Computed values

| Compound | Symmetry | System | Method | Remark | Result |
|---|---|---|---|---|---|
| Na2PdS2 | Cmc21, #36 | light: 405, lifetime: 1, gap: G0W0, bands: semilocal | a photovoltaic cell's simulation (drift-diffusion, with G0W0's gap and AMSET on r2SCAN's bands) | - | monochromatic cell efficiency η at 405 nm 52.0 %; PV cell open circuit voltage under laser light (λ = 405 nm) 1.83 V; short-circuit responsivity under a 405 nm laser 321 mA/W; FF under 405 nm laser irradiation 89 % |
| Sr2CdAs2 | Cmc21, #36 | - | a photovoltaic cell's simulation (drift-diffusion, with HSE06's gap and AMSET on r2SCAN's bands) | - | monochromatic cell efficiency η at 405 nm 28.3 %; FF under 405 nm laser irradiation 84 %; short-circuit responsivity under a 405 nm laser 327 mA/W; PV cell open circuit voltage under laser light (λ = 405 nm) 1.04 V |
| Ca2CdAs2 | Cmc21 | - | a photovoltaic cell's simulation (drift-diffusion, with HSE06's gap and AMSET on r2SCAN's bands) | - | monochromatic cell efficiency η at 405 nm 29.7 %; FF under 405 nm laser irradiation 84 %; short-circuit responsivity under a 405 nm laser 327 mA/W; PV cell open circuit voltage under laser light (λ = 405 nm) 1.08 V |
| Na2PtSe2 | Cmc21, #36 | - | a photovoltaic cell's simulation (drift-diffusion, with HSE06's gap and AMSET on r2SCAN's bands) | - | monochromatic cell efficiency η at 405 nm 38.3 %; FF under 405 nm laser irradiation 86 %; short-circuit responsivity under a 405 nm laser 326 mA/W; PV cell open circuit voltage under laser light (λ = 405 nm) 1.36 V |
| ordered Sb2Se1.5S1.5 | Pmc21, #26 | - | a photovoltaic cell's simulation (drift-diffusion, with HSE06's gap and AMSET on r2SCAN's bands) | without piezoelectric scattering | monochromatic cell efficiency η at 405 nm 26.2 %; FF under 405 nm laser irradiation 82 %; short-circuit responsivity under a 405 nm laser 327 mA/W |
| ordered GaSe0.5S0.5 | P-3m1, #164 | - | a photovoltaic cell's simulation (drift-diffusion, with HSE06's gap and AMSET on r2SCAN's bands) | - | monochromatic cell efficiency η at 405 nm 40.0 %; FF under 405 nm laser irradiation 83 %; short-circuit responsivity under a 405 nm laser 312 mA/W; PV cell open circuit voltage under laser light (λ = 405 nm) 1.55 V |
| MgZnSi2P4 | I-4 | - | a photovoltaic cell's simulation (drift-diffusion, with HSE06's gap and AMSET on r2SCAN's bands) | - | monochromatic cell efficiency η at 405 nm 43.8 %; FF under 405 nm laser irradiation 88 %; short-circuit responsivity under a 405 nm laser 316 mA/W; PV cell open circuit voltage under laser light (λ = 405 nm) 1.58 V |
| NaSrAsS4 | Ama2, #40 | light: 405, lifetime: 1, gap: HSE06, bands: semilocal, shift: -0.33 | a photovoltaic cell's simulation (drift-diffusion from r2SCAN+rVV10 and HSE06, with an input set by hand) | with an input set by hand | monochromatic cell efficiency η at 405 nm 31.0 %; PV cell open circuit voltage under laser light (λ = 405 nm) 1.87 V; short-circuit responsivity under a 405 nm laser 249 mA/W; FF under 405 nm laser irradiation 67 % |